DFT results

At the PBEsol+D3(BJ) level, MgZn2HgSeTe3 [Pm, No. 6] (remark: doubtful: it includes the strain energy of another functional's geometry) shows an energy relative to the composition-weighted average of MgZn3SeTe3 and MgHg3SeTe3 in their Pmm2 forms of 3.786 meV per atom.